- film of TmTl(110) on GeSb2Te4(0001): r2SCAN+rVV10 shortest interfacial contact distance 2.96 Å, interface dipole (ID) -0.306 eV
- P21/c Pd7Se2(001) on P63mc ZnO(11-20): r2SCAN+rVV10 (remark: this method failed a lab check: work of separation) ideal work of separation 1.25 J/m^2
- Ba2PbO4(001)/Ge2Sb2Te5(0001) junction: r2SCAN+rVV10 with HSE06 band edges valence band lineup (film measured from the substrate) -1.85 eV, conduction band lineup (film measured from the substrate) 0.231 eV
- film of TiTe2(0001) on KI(100): r2SCAN+rVV10 (remark: this method failed a lab check: work of separation) ideal work of separation 0.209 J/m^2
- Nb5Se4(110) on an Al2TiO5(011) substrate: r2SCAN+rVV10 with HSE06 band edges (remark: this method failed a lab check: a barrier's change between two metals on one substrate) Schottky barrier to the conduction band 0.573 eV, Schottky barrier to the valence band 4.15 eV
- film of BaTiF6(10-10) on CaMoO4(001): r2SCAN+rVV10 ideal work of separation 0.595 J/m^2, shortest interfacial contact distance 2.34 Å, interface dipole (ID) -0.275 eV
- Pb(111) on La2SiO5(100) (X1 oxyorthosilicate structure): r2SCAN+rVV10 interfacial separation 2.91 Å
- P-3m1 TiS2(0001) on P63mc MgTe(10-10): r2SCAN+rVV10 ideal work of separation 0.376 J/m^2, shortest interfacial contact distance 2.52 Å, interface dipole (ID) 0.267 eV
- film of Ti5Si3(0001) on Mg(0001): r2SCAN+rVV10 ideal work of separation 1.83 J/m^2, shortest interfacial contact distance 2.63 Å, work function difference (film minus the substrate) 0.535 eV
- hexagonal MoTe2(0001)/Ca2GeO4(101) junction: r2SCAN+rVV10 with HSE06 band edges valence band lineup (film measured from the substrate) 0.986 eV, conduction band lineup (film measured from the substrate) -3.26 eV
- film of Mo2C(101) on tetragonal ZrO2(101): r2SCAN+rVV10 (remark: this method failed a lab check: work of separation) ideal work of separation 1.90 J/m^2
- monolayer GaTe stacked on monolayer MoTe2: HSE06 with r2SCAN's spin-orbit shift calculated band gap of the bottom layer 1.37 eV, calculated band gap of the top layer 2.11 eV
- monolayer phosphorene on Ni(111): r2SCAN+rVV10 (remark: the sheet didn't stay whole) energy per unit area to separate the interface into unrelaxed slabs 2.99 J/m^2, interfacial spacing 1.81 Å, contact work function 4.94 eV, vacuum-level shift ΔE_vac upon sheet adsorption -0.336 eV
- film of cubic GaN(110) on KMgF3(110): r2SCAN+rVV10 ideal work of separation 1.38 J/m^2, shortest interfacial contact distance 1.91 Å, interface dipole (ID) 0.640 eV
- NiSi on an InAs(100) substrate: r2SCAN with HSE06 band edges (remark: this method failed a lab check: a barrier's change between two contacts on one III–V crystal; this method failed a lab check: a barrier's change between two nitrides or other such compounds on Si or Ge) Schottky barrier to the conduction band -0.348 eV, Schottky barrier to the valence band 0.598 eV
- Hf on a GaSb(100) substrate: r2SCAN meta-GGA interface energy -0.0127 J/m^2